Calculated properties

At the r2SCAN+rVV10 level, the (11-26) surface plane of CdIn4P4Se [No. 160] shows a γ_surf of 0.9 J/m².

According to r2SCAN+rVV10, the (105) surface plane of HfTa2C3 [No. 71] has a γ_surf of 2.6 J/m².

At the r2SCAN+U+rVV10 level, the (001) surface plane of Cu7V6O19 [No. 2] shows a γ_surf of 0.8 J/m².

At the r2SCAN meta-GGA level, the (100) surface plane of barium indate [No. 14] shows a γ_surf of 0.4 J/m².

According to r2SCAN meta-GGA, the (010) surface of Zr2Se2S [C2/m] has a γ_surf of 0.5 J/m².

At the r2SCAN meta-GGA level, the (20-1) surface of Ba4SrSn11O16 [Pm] shows a γ_surf of 0.4 J/m².

At the r2SCAN meta-GGA level, the (100) surface of SnBi [Fm-3m] shows a γ_surf of 0.3 J/m².

At the r2SCAN+U level, the (001) surface plane of melilite-type Ba2MnGe2O7 shows a γ_surf of 0.9 J/m².